Computed values

r²SCAN predicts that the platinum aluminum silicide Pt₄AlSi₃ in Pm has a real part of the relative permittivity at 633 nm of 11 and an imaginary relative permittivity (2nk) at 633 nm of 15. r²SCAN predicts that intermetallic Tl₂Pb₇ in P3̄1m has a real part of the relative permittivity at 633 nm of -14 and an imaginary relative permittivity (2nk) at 633 nm of 26. r²SCAN gives intermetallic Sc₄ZrIn₃ in I4/mmm a real part of the relative permittivity at 633 nm of -0.68 and an imaginary relative permittivity (2nk) at 633 nm of 19. r²SCAN gives intermetallic MgZn₆Ga₆ in Immm a real part of the relative permittivity at 633 nm of -47 and an imaginary relative permittivity (2nk) at 633 nm of 31. r²SCAN predicts that intermetallic HfAgAu₂ in Fm3̄m has a real part of the relative permittivity at 633 nm of -7.3 and an imaginary relative permittivity (2nk) at 633 nm of 5.8. r²SCAN gives intermetallic V₅MoAl₂ in P4̄m2 a real part of the relative permittivity at 633 nm of -2.6 and an imaginary relative permittivity (2nk) at 633 nm of 31. r²SCAN gives intermetallic VNiGa₂ in P4/mmm a real part of the relative permittivity at 633 nm of 8.0 and an imaginary relative permittivity (2nk) at 633 nm of 20. r²SCAN predicts that intermetallic Sc₃Hf₂Zn₃ in Immm has a real part of the relative permittivity at 633 nm of 1.5 and an imaginary relative permittivity (2nk) at 633 nm of 18. r²SCAN predicts that the cobalt palladium arsenide CoPd₅As in P4/mmm has a real part of the relative permittivity at 633 nm of -3.4 and an imaginary relative permittivity (2nk) at 633 nm of 25. r²SCAN gives Y2Au3Al4Sn in P-4m2 a real part of the relative permittivity at 633 nm of 2.1 and an imaginary relative permittivity (2nk) at 633 nm of 21. r²SCAN predicts that the niobium ruthenium boride NbRuB in Pmma has a real part of the relative permittivity at 633 nm of 15 and an imaginary relative permittivity (2nk) at 633 nm of 34. r2SCAN+rVV10 predicts that La₄PdSSe₂ in P2/m has a real part of the relative permittivity at 633 nm of 0.51 and an imaginary relative permittivity (2nk) at 633 nm of 4.0.